DFT results

| crystal | symmetry | case | functional | remark | result |
|---|---|---|---|---|---|
| CH3CH on the Si-terminated IrSi(011) surface (axes b < a < c) | - | - | RPBE//rev-vdW-DF2 | the same calculation in rev-vdW-DF2 missed its lab check | formation energy (against CH4(g) and H2(g)) 1.96 eV |
| interstitial F in amorphous In-Ga-Zn oxide (In:Ga:Zn = 1:4:1) | - | at a site where it rests at charge -1 as a fluoride ion, with F bonded to Ga at 1.84 Å, Zn at 2.44 Å, Fermi level at the conduction band minimum, against ½F2 | HSE06 (relaxed in HSE06) | a learned potential made the glass; not checked against measurements; one site in one model | formation energy (charge -1) -3.96 eV |
| loss of one Br atom from adsorbed Al(CH3)2Br to the surface, forming Al(CH3)2* and Br*, on Al-terminated Al3Ti(110) | - | - | optB88-vdW//rev-vdW-DF2 | the same calculation in rev-vdW-DF2 missed its lab check; an adsorbate has partly split; only an estimate, as no saddle converged; the top lies below the separated reactants or products | activation barrier from the adsorbed reactant -0.06 eV |
| single Al atom on a free-standing 1H-MoS2 sheet one layer thick, with one S vacancy on its upper face, stretched 2% biaxially | - | - | RPBE on r2SCAN+rVV10 geometries | the same calculation in r2SCAN+rVV10 missed its lab check | binding energy (at its deepest site, against the free atom, positive if bound) 2.30 eV; energy relative to the free atom (at the transition state for passing through) 0.93 eV; energy relative to an adatom on the pristine sheet (at its deepest site) -1.01 eV; energy relative to an adatom on the pristine sheet (at the transition state for passing through) 2.22 eV |
| methylated a-SiO2 (SiOCH model) with 2.8 Si-CH3 and 1.4 OH per nm² | - | tricarbonyl(cycloheptatriene)molybdenum adsorbed, in-plane cell area 1.45 nm², pressure of the gas 10 Pa | transition-state theory on optB88-vdW//r2SCAN+rVV10 | not checked against measurements; one patch of a glass that a learned potential made; the slab may have a lower form | log10 of the equilibrium fractional coverage by the intact molecule, ignoring reactions (250 °C) -5.9 |
| In-Ga-Zn oxide (amorphous, 3:1:2 metal atomic ratio) | - | O atom (bonded to 4 In at 2.10 to 2.29 Å), quenched structure 1, no defects | r²SCAN | such values missed their lab check; a learned potential made the glass | quadrupole coupling C_Q of ¹⁷O 2.96 MHz; field-gradient asymmetry η 0.61 |
| solution-phase reaction Br2 + S(GeH3)(GeH2OH) → SBr(GeH3) + GeH2Br(OH) (solvent: water) | - | undissociated solutes at 1 mol L⁻¹ in pure water, no explicit solvent molecules | PBE0-D3(BJ)/SMD//B3LYP-D4 | checked against only a few measurements | Gibbs energy of reaction at 25 °C -72.3 kJ/mol |
| an adatom of In on free-standing monolayer 2H-MoTe2 | - | - | rev-vdW-DF2 | not checked against measurements | formation energy when neutral (from solid In) 1.19 eV |
| In-Ga-Zn oxide (amorphous, 1:1:2 metal atomic ratio) | - | O atom (neighbours Zn at 2.06 Å (which has 5 O), In at 2.11 Å (4 O), In at 2.14 Å (5 O), Ga at 2.20 Å (5 O); 2.65 Å from the defect) at an O vacancy (charge +1; the missing O was bonded to 1 In, 1 Ga and 2 Zn; nearest metals Zn at 1.8 Å, In at 2.0 Å, Zn at 2.3 Å, Ga at 2.5 Å and Zn at 3.2 Å) | r²SCAN | not checked against measurements; a learned potential made the glass; it may ionize in a larger cell; this form is never the stable one in HSE06 | isotropic ¹⁷O hyperfine coupling -78.0 MHz; principal ¹⁷O hyperfine value (smallest in size) -65.0 MHz; principal ¹⁷O hyperfine value (middle in size) -65.0 MHz; principal ¹⁷O hyperfine value (largest in size) -104 MHz |
| aqueous conversion of [Ru(C2H4NO2)(H2O)4]²⁺ (octahedral, doublet, ligand bound by 1 amine N and 1 carboxyl O) to [Ru(C2H5NO2)(OH)(H2O)4]²⁺ (octahedral, doublet, ligand bound by 1 carboxyl O, protonated at amine N) | - | balanced by liquid water; ligand, in any protonation state: glycinate | ωB97M-V/SMD//B3LYP-D4 with no outer waters | not checked against measurements | standard Gibbs energy change at 25 °C 24.0 kJ/mol |
| surface reaction SiCl2F_ads → SiCl2_ads + F_ads on tetragonal MoSi2(110) terminated by both Mo and Si atoms | - | - | RPBE//rev-vdW-DF2 | no saddle was found on the path | energy of the proposed path's top above the adsorbed reactant 0.40 eV |
| kotulskite (palladium monotelluride) | P63/mmc | r2SCAN-relaxed structure | r2SCAN + SOC | - | mean Fermi velocity 6.74 ×10⁵ m/s |